* CuBO2 (space group R-3m), temperature: 600, bands: hse06, doping: 21: Boltzmann transport at a constant relaxation time (r²SCAN's bands fitted to HSE06's, with spin-orbit coupling) Seebeck coefficient with 10²¹ holes per cm³ at 600 K from the bands alone 225 μV/K, conductivity mass with 10²¹ holes per cm³ at 600 K 1.25 mₑ, complexity factor with 10²¹ holes per cm³ at 600 K 10.4, peak power factor with holes at 600 K for 10 fs 114.4 μW/(cm K²), peak power factor with holes at 600 K for 10 fs along the best axis 128.7 μW/(cm K²), ratio of the best axis's peak power factor with holes at 600 K to the worst axis's at that doping 1.5